ωB97X-D3(BJ) gives gaseous LaH(NEtMe)2⁺ (doublet, cation of: bis(ethylmethylamido)hydridolanthanum) a lowest Hirshfeld spin population on one ethylmethylamido ligand of 0.05 and a highest Hirshfeld spin population on one ethylmethylamido ligand of 0.94.